r2SCAN predicts that N on O's site next to P on Si's site in HfSiO4 (I41/amd) (charge +1, Cs symmetry, atom: the defect's P, with 3 O and 1 N as neighbours) has a single-atom spring constant k_max along the stiffest direction with all other atoms clamped of 69.5 eV/Å², an on-site force constant along the intermediate principal axis (all other atoms fixed) of 54.5 eV/Å² and a minimum principal value of the onsite force-constant tensor Φii (all other atoms clamped) of 49.9 eV/Å². r2SCAN gives the Al–C complex (Al(B)–C(B)) in h-boron nitride (at the measured lattice, charge 0, C1 symmetry, atom: the defect's C, with 3 N as neighbours) a single-atom spring constant k_max along the stiffest direction with all other atoms clamped of 59.9 eV/Å², an on-site force constant along the intermediate principal axis (all other atoms fixed) of 52.2 eV/Å² and a minimum principal value of the onsite force-constant tensor Φii (all other atoms clamped) of 4.36 eV/Å².